Calculated properties

compound & space group & functional & remark & result \\
\hline
K3YMn2O6 & Pnnm & r²SCAN & - & largest single-site spin moment (m_max) 3.490 μB \\
Ge3Sn3N8 & Pm & GGA-PBE & doubtful & reciprocal of the direction-averaged inverse hole effective mass 1.719 m_e \\